Computed values

r²SCAN on HSE06 geometries gives a Sn-for-Hf substitution paired with a Ba-for-Hf substitution (Sn(Hf)–Ba(Hf)) in monoclinic hafnia [P21/c] (charge -1, spin 1/2, about C1 symmetry, nucleus: Hf with 7 O at 2.02 to 2.32 Å, 2.11 Å from the atom with the most spin) (remark: the isotropic part lacks core polarization) a ¹⁷⁷Hf isotropic hyperfine parameter a_iso of -10.8 MHz and a ¹⁷⁷Hf anisotropic hyperfine parameter b (A∥ = a + 2b) of 0.82 MHz.